{"compound": "thermal ALD, film: Al₃Ti, starting surface: Al₃Ti(110), Al-terminated, pulse sequence: Ti(CH₃)Cl₃, Al(CH₃)₃, H₂", "system": "doses: 10 Pa for 2 s then 100 Pa for 10 s then 100 Pa for 10 s, with 5 s purges", "method": "a mean-field microkinetic model on r²SCAN+rVV10//rev-vdW-DF2 (worse than guessing on published processes)", "remark": "this model missed its lab check; the model has no sink for the precursor's carbon, so any that stays limits growth; saturation is unsure, as dense layers rebuild the surface; growth, off the film's composition, with solid C favoured; the amount may depend on the film's assumed reach; the co-reactant alone keeps depositing its own metal", "net areal density of Al atoms added per cycle at 400 °C [atoms/nm²]": 46, "net areal density of Ti atoms added per cycle at 400 °C [atoms/nm²]": 5.3}
{"compound": "wurtzite Al₀.₇₅Sc₀.₂₅N alloyed with Ga at 16.7% of the cation sites", "system": "(0001) film, -1% epitaxial strain, one Al₂₈Sc₁₂Ga₈N₄₈ SQS supercell", "method": "r²SCAN+rVV10", "remark": "not checked against measurements", "c-axis longitudinal speed of sound under open-circuit conditions [km/s]": 9.01}
{"compound": "Ag", "space_group": "Fm-3m", "system": "free-standing 0.62 nm thick (100) film, 3 atomic layers", "method": "RPBE on rescaled r²SCAN geometries", "remark": "not checked against measurements", "formation energy per atom relative to the parent bulk crystal at 0 K [eV atom⁻¹]": 0.233, "excess energy per unit nominal surface area at 0 K [J m⁻²]": 0.63}
{"compound": "gas-phase ion-pair formation e⁻ + CF2CFCF2 → CF2=C=CF2⁺ + F⁻ + e⁻", "system": "parent molecule: pentafluoroallyl radical", "method": "r²SCAN-D4//ωB97X-D3(BJ)", "remark": "not checked against measurements", "thermochemical reaction threshold ΔE(0 K) [eV]": 9.37}
{"compound": "SiMe2(NMe2)2 adsorbed on β-Si3N4(0001) with 6.0 NH2 and 6.0 NH per nm²", "system": "molecular adsorption, coverage 0.67 nm⁻²", "method": "r²SCAN+rVV10", "remark": "not checked against measurements", "adsorption energy E_ads (negative = exothermic) [eV]": -0.61}
{"compound": "amorphous In-Ga oxide (In:Ga = 1:1)", "system": "Ga atom (bonded to 4 O at 1.81 to 1.87 Å), defect-free, quenched sample 1", "method": "r²SCAN with semicore states", "remark": "such values missed their lab check; a learned potential made the glass", "nuclear quadrupole coupling constant C_Q of ⁷¹Ga [MHz]": 13.8}
{"compound": "wurtzite GaN co-doped with Mg on 4.17% of cation sites and O on 4.17% of anion sites", "system": "zero stress, one Ga₄₆Mg₂N₄₆O₂ special quasirandom structure (SQS), single-domain", "method": "GGA-PBEsol", "remark": "not checked against measurements", "second-order elastic constant C11 [GPa]": 332, "second-order elastic constant C12 [GPa]": 126, "second-order elastic constant C13 [GPa]": 93, "second-order elastic constant C33 [GPa]": 362, "second-order elastic constant C44 [GPa]": 87}
{"compound": "underdense amorphous InGaZnO₄ of density 5.24 g/cm³", "system": "O atom (bonded to 3 Ga at 1.84 to 1.93 Å), melt-quench model no. 3, without defects", "method": "r²SCAN with semicore states", "remark": "such values missed their lab check; a learned potential made the glass", "¹⁷O QCC (C_Q) [MHz]": 5.87}
{"compound": "α-Al₂O₃", "system": "Li interstitial, defect charge of +1", "method": "r²SCAN", "on-site IFC of Li (softest axis) [eV/Å²]": 5.9, "intermediate principal value of the onsite force-constant tensor Φ_ii of the lithium atom [eV/Å²]": 5.9, "Li self-force constant along the stiffest principal axis [eV/Å²]": 17.6}
{"compound": "monoclinic (P21/c) ZrO2 with La on 6.25% of the cation sites, Ga on 6.25% of the cation sites and compensating vacancies on 3.12% of the O sites", "system": "stress-free, one quasi-random Zr28La2Ga2O62 cell", "method": "GGA-PBEsol", "tr(ε^S)/3 (static, relative)": 22.0, "lowest principal static dielectric constant at constant strain": 18.8, "ε_2^S (static, ε_1^S ≤ ε_2^S ≤ ε_3^S, principal values)": 22.9, "largest principal low-frequency dielectric constant, clamped (fixed strain)": 24.5}
{"compound": "HfO₂ with an interfacial layer of SiO₂ on Si₀.₇₅Ge₀.₂₅(001) strained to match silicon", "system": "Si dangling bond (backed by two Ge and one O) with Sb in place of the Si (charge 0; at the Si0.75Ge0.25/SiO2 interface at the channel's lower face; nearest its centre are Sb at 0.0 Å, O at 2.0 Å and Ge at 2.6 Å) in a stack", "method": "PBEsol on HSE06 geometries", "remark": "atoms' shifts narrowly missed their lab check; one small model of the interface; the alloy is an ordered stand-in", "defect-induced O 1s core-level binding-energy shift without final-state effects, for an individual atom 4.1 Å from the defect centre [eV]": 0.02, "average initial-state Si 2p BE shift due to the defect for 2 atoms 4.1 Å from its center [eV]": -0.03, "defect-induced Ge 2p core-level binding-energy shift without final-state effects, for an individual atom 4.1 Å from the defect centre [eV]": 0.01, "defect-induced Si 2p core-level binding-energy shift without final-state effects, for an individual atom 4.2 Å from the defect centre [eV]": 0.02, "defect-induced O 1s core-level binding-energy shift without final-state effects, for an individual atom 4.2 Å from the defect centre [eV]": 0.01, "average initial-state O 1s BE shift due to the defect for 2 atoms 4.3 Å from its center [eV]": 0.00}
{"compound": "surface reaction CH₃C(CH₃)N* + O* ⟶ CH₃C(CH₂)N* + OH* on the Mo(111) slab", "method": "rev-vdW-DF2", "remark": "not checked against measurements", "reaction energy with each species adsorbed separately [eV]": 0.11}
{"compound": "pristine W(110)", "system": "ordered monolayer of the carboxylic acid C11H5F17O2 (R-COOH → RCOO* + ½ H2, R = 1H,1H,2H,2H-perfluorodecyl), 2.36 molecules/nm², 1 per cell", "method": "optB88-vdW on rev-vdW-DF2 geometries", "remark": "not checked against measurements", "reaction energy per molecule relative to the uncoated surface and gas-phase molecules (negative = favorable) [eV]": -3.31}
{"compound": "atomic O adsorbed on bare cubic TaN(100), distorted", "system": "θ = 0.65 nm⁻²", "method": "rev-vdW-DF2", "remark": "the same calculation in r2SCAN+rVV10 missed its lab check; distant slab atoms move, so it may depend on the cell's size; the thin slab distorts; the surface is metastable, as it has a lower form; a bond of the surface opens", "adsorption energy E_ads (negative = exothermic) [eV]": -6.86, "adsorption energy with respect to 1/2 O₂(g) [eV]": -3.78}
{"compound": "cubic InP", "space_group": "F4̄3m, No. 216", "system": "(111)[112̄] shear loading, all other σ_ij = 0", "method": "r²SCAN", "relative volume change at 1.4% shear strain [%]": 0.0, "relative volume change at 3.5% shear strain [%]": -0.1, "relative volume change at 7% shear strain [%]": -0.2, "relative volume change at 10.5% shear strain [%]": -0.4, "relative volume change at 14% shear strain [%]": -0.6, "relative volume change at 17.5% shear strain [%]": -1.0}
{"compound": "otherwise H-covered Ge(001)-2×1, with its top layer of Si", "system": "band of the bend of SiH bonded to Cl and two Ge (mixed with the wag of SiH2 bonded to two Ge; the lower in wavenumber of 2 such; one mode per cell) at the reacting site before the step Cl* + H* → HCl(g) (with both atoms from the first of two neighbouring top atoms that aren't dimerised (SiH-Cl and SiH-H); each site atom also has an outer H), 2.6 nm² cell", "method": "r²SCAN+rVV10", "remark": "not checked against measurements; this method's intensities are noisy on Si and Ge, and weak ones by twofold or more", "infrared intensity I_⊥ (per cell, field perpendicular to the surface plane) [km/mol]": 0.1}